{"formula": "CsCoCl3·2H2O", "sg": "Pcca", "xc": "r2SCAN+U", "F_vib(50 K) [meV per atom]": 137, "F_vib(100 K) [meV per atom]": 133, "F_vib(200 K) [meV per atom]": 119, "F_vib(298 K) [meV per atom]": 97, "F_vib(600 K) [meV per atom]": -3, "F_vib(1000 K) [meV per atom]": -182}
{"formula": "beta-BiF3", "xc": "r²SCAN", "F_vib(50 K) [meV per atom]": 37, "F_vib(100 K) [meV per atom]": 34, "F_vib(200 K) [meV per atom]": 17, "F_vib(298 K) [meV per atom]": -10, "F_vib(600 K) [meV per atom]": -133, "F_vib(1000 K) [meV per atom]": -357}
{"formula": "Pb2WO5", "sg": "C2/m", "xc": "r²SCAN", "F_vib(50 K) [meV per atom]": 54, "F_vib(100 K) [meV per atom]": 49, "F_vib(200 K) [meV per atom]": 30, "F_vib(298 K) [meV per atom]": 2, "F_vib(600 K) [meV per atom]": -122, "F_vib(1000 K) [meV per atom]": -341}
{"formula": "Hf6CoBi2", "sg": "P-62m", "xc": "r²SCAN", "F_vib(50 K) [meV per atom]": 21, "F_vib(100 K) [meV per atom]": 14, "F_vib(200 K) [meV per atom]": -12, "F_vib(298 K) [meV per atom]": -50, "F_vib(600 K) [meV per atom]": -210, "F_vib(1000 K) [meV per atom]": -483}
{"formula": "AlOCl", "sg": "Pmmn", "xc": "r2SCAN+rVV10", "F_vib(50 K) [meV per atom]": 70, "F_vib(100 K) [meV per atom]": 69, "F_vib(200 K) [meV per atom]": 61, "F_vib(298 K) [meV per atom]": 46, "F_vib(600 K) [meV per atom]": -34, "F_vib(1000 K) [meV per atom]": -196}
{"formula": "defect chalcopyrite HgAl2Se4", "xc": "r²SCAN", "F_vib(50 K) [meV per atom]": 32, "F_vib(100 K) [meV per atom]": 27, "F_vib(200 K) [meV per atom]": 5, "F_vib(298 K) [meV per atom]": -27, "F_vib(600 K) [meV per atom]": -169, "F_vib(1000 K) [meV per atom]": -415}
{"formula": "orthorhombic Ag2SO4", "sg": "Fddd", "xc": "r²SCAN", "F_vib(50 K) [meV per atom]": 71, "F_vib(100 K) [meV per atom]": 66, "F_vib(200 K) [meV per atom]": 48, "F_vib(298 K) [meV per atom]": 23, "F_vib(600 K) [meV per atom]": -90, "F_vib(1000 K) [meV per atom]": -293}
{"formula": "FeB", "sg": "Cmcm", "xc": "r²SCAN", "F_vib(50 K) [meV per atom]": 77, "F_vib(100 K) [meV per atom]": 77, "F_vib(200 K) [meV per atom]": 71, "F_vib(298 K) [meV per atom]": 59, "F_vib(600 K) [meV per atom]": -13, "F_vib(1000 K) [meV per atom]": -161}